Compound & Method & Remark & Static dielectric constant \\
\hline
a-AlBO$_x$ (Al:B = 78:22) & DFT (r2SCAN) & a learned potential made the glass & 7.178 \\
a-Hf$_{13.6}$Zr$_{12.1}$Al$_{11}$O$_{53.8}$N$_{9.5}$ & DFT (r2SCAN) & a learned potential made the glass & 19.764 \\